Computed values

We ran r²SCAN on rhenium substituting for copper in copper dialuminide in I4/mcm, #140 (remark: not checked against measurements) and found that its formation energy relative to that of Re's most stable site (extreme Cu-rich limit, where a native defect costs no energy) is 0.11 eV, its formation energy relative to that of Re's most stable site (extreme Al-rich limit, where a native defect costs no energy) is 0.00 eV and its formation energy relative to that of Re's most stable site (chemical potentials midway between their two extremes) is 0.00 eV.